Calculated properties

At the HSE06 level, KNpCl6 (P-31c) shows a computed smallest direct band-gap energy Eg,dir of 2.72 eV.
At the r2SCAN level, intermetallic SrAuZn2In (Imm2) shows an avg. Bader charge (Sr) of 1.42 e, an avg. Bader charge (Au) of -1.20 e, an avg. Bader charge (Zn) of -0.15 e and an avg. Bader charge (In) of 0.07 e.
According to r2SCAN, Sc3Mg2Zr3 (Immm) (remark: metallic, and in good metals electrons carry most of the heat) has a ratio of bulk to shear moduli (K/G) of 1.80, a compressional wave velocity of 5.21 km/s, a transverse wave speed cT of 2.95 km/s, an average elastic wave velocity vm of 3.28 km/s, a Debye characteristic temperature of 340 K and a theoretical minimum κL of 0.75 W/m·K.
At the r2SCAN+rVV10 level, gold aluminum sulfide (AuAlS2) (Cmme) shows a closest Al–S contact distance of 2.27 angstrom and a closest Au–S contact distance of 2.30 angstrom.